transition-state theory on r2SCAN+rVV10 gives (2,4-dimethylpentadienyl)(ethylcyclopentadienyl)ruthenium adsorbed on a-TiO$_2$ (4.1 OH/nm²) (at a gas pressure of 10 Pa, in a 1.46 nm² simulation cell) (remark: not checked against measurements; one patch of a glass that a learned potential made) a log10 θ$_{eq}$ of the intact molecule at 250 °C, neglecting reactions of -1.4.
r2SCAN+rVV10 gives WCl$_6$ on (2×1) Si$_{0.5}$Ge$_{0.5}$(100) with the dimer dangling bonds saturated by hydrogen, one H per dimer atom (adsorbed without dissociation, 0.82/nm²) (remark: the gap nearly closes, so it's sensitive to the cell and method; one random arrangement of the alloy) a smallest interatomic distance between non-bonded adsorbate Cl and surface Ge atoms of 3.29 Å and a largest W-Cl bond length change upon adsorption of 0.023 Å.
RPBE predicts that Ag/Ru(0001) (single adatom) (adsorbed without reacting with the surface) (remark: the same calculation in r2SCAN+rVV10 missed its lab check) has a single-atom adsorption strength relative to the gas-phase atom (higher = more strongly bound) of 2.14 eV.
B3LYP-D4/C-PCM with 12 explicit outer waters gives [MoCl$_5$(H$_2$O)](aq) (oct., spin mult. 2) (remark: a species often fell apart among outer waters) an average Mo–Cl bond length of 2.341 Å, an average Mo–OH₂ bond length of 2.009 Å, a total number of HBs donated to the outer solvating waters of 2 and a n$_{HB}$ accepted from outer-shell waters of 1.
rev-vdW-DF2 predicts that O-substituted Al$_3$Ti(110) (Al-terminated, one Al → O, site depth 4.0 Å) (O moves off-site on relaxation) (remark: this method missed its lab check on pure metals) has a ΔE for host + H$_2$O(g) → host with O replacing one Al + H$_2$(g) + Al(s) of 0.69 eV.
r2SCAN with HSE06 band edges gives Se on the O site (SeO) in bixbyite yttrium sesquioxide (Δμ$_i$ = 0 for all elements, relative to the elemental phases) (remark: not checked against measurements) a midgap formation energy of 5.08 eV and a defect charge state q (E$_F$ at midgap) of 0.00 e.
LDA on r2SCAN+rVV10 geometries gives a freestanding (101)-oriented tetragonal HfO$_2$ (P42/nmc) thin film with a thickness of 3 cation layers (indexing cell: 3.6 × 3.6 × 5.2 Å, in-plane lattice: relaxed, reference area: as cut, surfaces: bare) (remark: not checked against measurements) an energy of the uncleaved crystal above the bulk monoclinic phase (space group P21/c) of 114.6 meV per cation.
HSE06 predicts that Zn on the Ga site (ZnGa) in monoclinic gallium sesquioxide (ground-state configuration in each charge state) (remark: the supercell may bias an open shell's anisotropy; its two charges lie on unlike sites or axes; not checked against measurements) has a defect level E(0/-1) − E$_v$, hydrostatic strain with ΔV/V₀ = -1.5% of 0.985 eV, a defect level E(0/-1) − E$_v$, hydrostatic strain with ΔV/V₀ = +1.5% of 0.968 eV, a (0/-1) charge transition level above the VBM at -2% biaxial strain in the (001) plane of 1.002 eV, a thermodynamic transition level ε(0/-1) relative to the valence band maximum, uniaxial stress along [100] giving -1% strain of 0.987 eV and a thermodynamic transition level ε(0/-1) relative to the valence band maximum, uniaxial stress along [100] giving +1% strain of 0.962 eV.